DFT results

* amorphous InGaZnO4 (a-InGaZnO4), O atom (neighbours Ga at 1.84 Å (which has 4 O), Zn at 1.93 Å (4 O), Zn at 2.05 Å (4 O), Zn at 2.27 Å (6 O)), pristine structure from quench run 7, 1 eV line broadening, absolute energy scale set by the measured peak of ZnO: r2SCAN with a full core hole (remark: such values missed their lab check; a learned potential made the glass) onset of the O K-edge absorption (where the cross-section reaches 0.25 Mb) 532.45 eV, centroid of the O K-edge absorption (over 528 to 548 eV) 538.69 eV, peak energy of the O K-edge absorption (1st of 3 peaks) 535.0 eV, peak energy of the O K-edge absorption (2nd of 3 peaks) 537.0 eV, peak energy of the O K-edge absorption (3rd of 3 peaks) 541.3 eV
* monoclinic HfO2, silicon replacing hafnium complexed with tungsten replacing hafnium, charge +2, C1 symmetry, local vibrational mode: the highest of 2, mainly a stretch of O-Si: r2SCAN meta-GGA share of the mode's kinetic energy (on an O 1.64 Å from the defect's Si) 0.72, share of the mode's kinetic energy (on the defect's Si) 0.19, share of the mode's kinetic energy (on an O 1.71 Å from the defect's Si) 0.04
* surface decomposition of CCCC(CF)O* to CCCC(C)O* + F* on the Al termination of θ-CuAl2(001): RPBE//rev-vdW-DF2 (remark: not checked against measurements; the surface itself rearranges) reaction energy (each species adsorbed separately) -2.20 eV
* interstitial H in amorphous In-Ga-Zn oxide (In:Ga:Zn = 1:1:4), mean over samples, Fermi level at the conduction band minimum, against ½H2: HSE06 hybrid DFT (remark: a learned potential made the glass; the activation energy is too high, to judge by measurements) lowest formation energy plus long-range migration barrier (charge +1) 0.30 eV